Calculated properties

C$_{18}$H$_{17}$IO$_{3}$ (P2$_{1}$) was studied in r2SCAN+rVV10, where its principal component of the electric field gradient at the iodine site equals 104 ×10²¹ V/m², its (V$_{xx}$ − V$_{yy}$)/V$_{zz}$ at the I site equals 0.04, its unsigned quadrupole coupling constant (QCC) of I equals 1730 MHz and its frequency of the uppermost I NQR line equals 519 MHz.

Ba2SrY2Cu2PtO10 (C2/m) was studied in r2SCAN+U, where its principal component of the electric field gradient at the barium site equals 10.7 ×10²¹ V/m², its (V$_{xx}$ − V$_{yy}$)/V$_{zz}$ at the Ba site equals 0.15, its unsigned quadrupole coupling constant (QCC) of Ba equals 60.9 MHz, its frequency of the uppermost Ba NQR line equals 30.5 MHz, its principal component of the electric field gradient at the strontium site equals 5.24 ×10²¹ V/m² and its (V$_{xx}$ − V$_{yy}$)/V$_{zz}$ at the Sr site equals 0.73.